Q: What does r2SCAN give for a Co₂Si₃(0001) slab (space group P3̄m1, #164) (film 9.3 angstroms in thickness) (remark: doubtful: a missing or small moment may come from starting with too little spin, or none)?
A: The density of states within about 0.2 eV of the Fermi level is 0.647 states/eV per atom.

Q: What does r2SCAN give for Hg substituting for Au in Mg5AuZn2 (space group I4/mcm) (25% Hg) (remark: doubtful: the k-mesh, or the interpolation on it, may be too coarse)?
A: The lattice constant a is 6.969 Å and the lattice constant c is 12.70 Å.

Q: What does r2SCAN+D3(BJ) give for PdNb₂S₄Se₂ (space group C2/m, #12)?
A: The mean spacing of the layers is 5.941 Å.

Q: What does PBEsol give for a NbFeIrAl(110) slab (space group F4̄3m, #216) (film 4.3 angstroms in thickness)?
A: The surface energy is 2.26 J/m².

Q: What does MACE-MPA-0 (machine-learned potential) give for a Cs₂ZrCl₄Br₂(100) slab (space group C2/m, #12) (film 12.8 angstroms in thickness)?
A: The surface energy is 0.09 J/m².

Task: estimate the r2SCAN result for a neutral vacancy on the Te sublattice (site 2 of 2) in WMoS₂Te₂ (space group P3̄m1, #164) (relative to the pure elements, supercell of 48 atoms) (remark: doubtful: it includes the strain energy of another functional's geometry).
Answer: formation energy 1.61 eV

Task: estimate the DD-r2SCANH result for rock-salt CaO.
Answer: computed band gap 6.74 eV
Experiment gives it a band gap of 6.9 eV (direct, optical).

Q: What does PBEsol give for the (110) surface of Y3Cu2Al (space group P4/mmm) (9.7 Å film)?
A: The density of states within about 0.2 eV of the Fermi level is 0.908 states/eV per atom.

Task: estimate the r2SCAN result for a neutral Ti-on-V antisite in TiV2Mn (space group Immm) (36-atom cell).
Answer: density of states within about 0.4 eV of the Fermi level 0.983 states/eV per atom

Q: What does HSE06 give for a Ga dopant on an In site in CuInBrI₃ (space group P1, #1) (1 in every 5 substituted)?
A: The computed widest gap near the Fermi level is 2.679 eV and the computed gap between filled and empty levels is 2.679 eV.

Task: estimate the HSE06 result for W₆PtAl (space group Pm3̄, #200).
Answer: computed band gap 0.00 eV

Q: What does r2SCAN give for a ZnSnSbBi(112̄0) slab (space group R3m, #160) (film 9.1 angstroms in thickness)?
A: The mean distance to the nearest neighbour is 2.737 Å, the distance between the film's outermost nuclei is 7.725 Å and the shortest distance between two atoms is 2.670 Å.

Task: estimate the PET-OMat-S+D3(BJ) (machine-learned potential) result for WZ InP.
Answer: bulk modulus 64 GPa
Measurements on InP (F-43m) find a bulk modulus of 72.5 GPa.

Task: estimate the optPBE-vdW result for MgCd₄O₅ (space group I4/m, #87).
Answer: formation energy -1.51 eV per atom

Task: estimate the HSE06 result for the (110) surface of In2SeS (space group Pmn21) (7.6 Å film).
Answer: ionization potential 6.02 eV

Q: What does r2SCAN give for La₂Rh₃CuAl₄ (space group P4̄m2, #115)?
A: The density of states within about 0.4 eV of the Fermi level is 0.689 states/eV per atom.

Task: estimate the HSE06 result for a neutral vacancy on the Sc sublattice (site 3 of 3) in YSc₃Al₄N₈ (space group Cm, #8) (64-atom supercell).
Answer: computed widest gap near the Fermi level 2.060 eV and computed gap between filled and empty levels 0.000 eV

Task: estimate the PBEsol result for a Ca₃RhGa₃Ge₂(101̄0) slab (space group P6̄2m, #189) (film 11.9 angstroms in thickness).
Answer: surface energy 0.99 J/m²

Task: estimate the HSE06 result for a Zr₃MoC₂N₂(010) slab (space group Cm, #8) (film 4.8 angstroms in thickness).
Answer: computed band gap 0.00 eV

Task: estimate the r2SCAN result for a neutral vacancy on the In sublattice (site 3 of 4) in CaLa₂In₉ (space group P4/mmm, #123) (24-atom supercell).
Answer: mean outward shift of the defect site's first shell of neighbours -0.035 Å and largest shift of a host atom 0.214 Å

Task: estimate the LDA result for Ni3Si4 (space group C2/m).
Answer: density of states within about 0.4 eV of the Fermi level 0.325 states/eV per atom

Q: What does HSE06 give for a (112̄0)-oriented film of RbMgCrBr₆ (~10 Å thick)?
A: The ionization potential is 7.39 eV.

Q: What does MS-PBEl give for a (11-20) film of AlB2 (about 8 Å thick)?
A: The work function is 4.76 eV.

Q: What does HSE06 give for Br substituting for Cl in Rb2AuCl (space group R-3m) (1 in 7)?
A: The substitution energy is 0.28 eV.

Q: What does PBEsol+DMFT give for a H dopant on an O site (3-fold site) in orthorhombic SrCuO₂ (1 in every 16 substituted)?
A: The largest lasting moment of a d shell in the paramagnet is 0.583 μB and the largest instantaneous moment of a d shell is 0.920 μB.

Task: estimate the HSE03 result for Sn₅Ge₉Si₂ (space group Cm, #8).
Answer: density of states within about 0.4 eV of the Fermi level 0.060 states/eV per atom

Task: estimate the LDA result for a Mg dopant on an Al site (next to 4 P) in InAl₃P₃Sb (space group R3m, #160) (1 in every 12 substituted) (remark: doubtful: the moment doesn't fit the electron count, so bands are partly filled on this k-mesh).
Answer: net spin moment of the cell 0.542 μB and largest spin moment on one atom 0.106 μB

Task: estimate the r2SCAN result for the (110) surface of V3W5 (space group P4/mmm) (10.9 Å film).
Answer: computed band gap 0.00 eV

Task: estimate the HSE06 result for P substituting for S in Mg3S2Se (space group Immm) (1 in 18).
Answer: net spin moment of the cell 1 μB and largest spin moment on one atom 0.452 μB

Q: What does SG4 give for an Ir(112̄0) slab (space group R3̄m, #166) (film 10.8 angstroms in thickness)?
A: The work function is 4.87 eV.
Experiment gives Ir (Fm-3m) a work function of 5.67 eV (one particular crystal face).

Task: estimate the LMBJ result for a Na dopant on an Al site in chalcopyrite AgAlSe₂ (x_Na = 25%).
Answer: computed gap between filled and empty levels 0.000 eV

Task: estimate the PBEsol result for a MgLaSc₂Pd₄(112̄0) slab (space group R3̄m, #166) (film 6.8 angstroms in thickness).
Answer: density of states within about 0.2 eV of the Fermi level 0.685 states/eV per atom